DFT results

SnGe3Se4S4 in P1, No. 1; TM; theoretical bandgap energy: 1.7 eV
Cd2HgS2Te in I-4m2, P substituting for Te, 1 in 5; HSE06 (remark: doubtful); net μ_spin per cell: 1 μ_B
LaCuGe2(001) surface in Cmcm, No. 63, slab thickness = 6.3 Å; PBEsol; γ_surf: 1.1 J/m^2
KCoCl3 in P6_3/mmc, No. 194; r²SCAN; maximum spin magnetic moment on a single atom: 2.620 μ_B
vanadium aluminium carbide, thin (11-20)-oriented layer, ~7 Å thick, indexed on the ordered crystal's axes, outermost Al replaced by In; HISS; work function φ: 3.7 eV
Sr4Zn3Si in Pmm2, neutral Zn vacancy (site 3 of 3), 32-atom cell; r2SCAN+rVV10; DOS near E_F (about ±0.4 eV): 0.701 states/eV per atom
Föppl-structure dilithium peroxide, Zn-on-Li substitution (site 1 of 2), 1-in-36 replacement; AM05; net μ_spin per cell: 0.925 μ_B; maximum spin magnetic moment on a single atom: 0.058 μ_B
BaAgAsTe3(110) surface in P2_1/m, No. 11, slab thickness = 7.8 Å; r²SCAN; ionisation energy: 4.3 eV
TaMoN in P4/nmm, No. 129, Se-on-N substitution, with 12.5% selenium; r²SCAN; lattice constant a: 3.131 Å; c: 7.955 Å; average bond length at the dopant site (6 nearest neighbors): 2.453 Å; volumetric strain based on volume per atom: 5.404 %
Y2H2BrI3 in P3m1, No. 156, neutral Y vacancy (site 1 of 2), calculated in a cell of 32 atoms; r2SCAN+D3(BJ); average outward displacement of the defect's nearest neighbors: 0.359 Å; largest displacement magnitude among host-lattice atoms: 0.359 Å
MnFe3Ni in R3m, No. 160; MEAM (force field); arithmetic mean of the Voigt and Reuss shear moduli: 50.21 GPa; VRH Young's modulus: 136.9 GPa; C11: 260.5 GPa; C12: 132.7 GPa; C13: 112.9 GPa; C33: 270.8 GPa
SmTlSe2 in R-3m, (11-20) surface, 4.2 Å film; HSE06 (remark: doubtful: it includes the strain energy of another functional's geometry); γ_surf: 0.2 J/m^2
BaLaAuTe3 in P2_1/m, No. 11, neutral Li interstitial, calculated in a cell of 24 atoms; PBEsol; theoretical maximum bandgap in the neighbourhood of the Fermi energy: 0.580 eV; theoretical gap between the highest occupied and lowest unoccupied levels: 0.000 eV
ScPtGa(010) surface in Pnma, No. 62, slab thickness = 8.7 Å; PBEsol; γ_surf: 1.7 J/m^2
tritin tetraoxide in Pbam, No. 55; LDA; theoretical maximum bandgap in the neighbourhood of the Fermi energy: 1.018 eV; theoretical gap between the highest occupied and lowest unoccupied levels: 1.018 eV; vs measured: Sn3O4 (phase not stated): optical gap 2.73 eV (microwave-hydrothermal flower-like microspheres)
ScInMn2O6 in R3, No. 146, Ga-on-In substitution, 1-in-4 replacement; HSE06 (remark: doubtful: it includes the strain energy of another functional's geometry); substitution energy: -0.3 eV